DFT results

compound & case & method & remark & C_Q(¹⁷O) [MHz] & EFG asymmetry parameter η \\
\hline
a-InGaZnO$_{4}$ & O atom (of a hydroxyl; neighbours Ga at 1.96 Å (which has 4 O), Zn at 2.03 Å (4 O), Zn at 2.32 Å (4 O); H at 0.974 Å; 0.97 Å from the defect) at an O vacancy holding two H (charge +2; as one H on metal and a hydroxyl; the missing O was bonded to 1 Ga and 3 Zn; nearest metals Zn at 1.8 Å, Zn at 1.9 Å, Zn at 2.7 Å, Ga at 3.1 Å and In at 3.4 Å) & LAK on r²SCAN geometries & such values missed their lab check; a learned potential made the glass; the sign means little, as η is near 1 & -5.58 & 0.84 \\